Task: estimate the AK13 result for Sr2MgSbAs [Cmc21, orthorhombic].
Answer: mean electron effective mass 0.41 m_e

Task: estimate the GGA-PBEsol result for CsRb3AuICl2 [Pm, monoclinic].
Answer: formation energy -1.41 eV/atom

Task: estimate the HSE result for Ga2Te3 [I41md] (-1.5% biaxial strain in the (001) plane).
Answer: calculated band gap 1.63 eV
Measurements on unstrained Ga2Te3 (F-43m) find a band gap of 1.3 eV.

Q: What does HSE give for SnHgZn3S3Te2 [Cm, monoclinic]?
A: The calculated smallest direct gap is 1.818 eV.

Q: What does AM05 give for BaMgF4 [Cmc21] (remark: doubtful: it includes the strain energy of another functional's geometry)?
A: The formation energy is -3.67 eV/atom.

Task: estimate the r²SCAN result for Ag3Au2Zn [P4/mmm, tetragonal].
Answer: formation energy -0.04 eV/atom

Task: estimate the r²SCAN result for MgCd4Se2Te3 [R3m, rhombohedral].
Answer: lattice constant a 4.506 Å, lattice constant c 55.11 Å, density 5.217 g/cm³ and mean distance to the nearest neighbour 2.730 Å

Task: estimate the PET-MAD-S 1.6+D3(BJ) (machine-learned potential) result for BeHgS2 [P-4m2, tetragonal].
Answer: volume 19.2 Å³/atom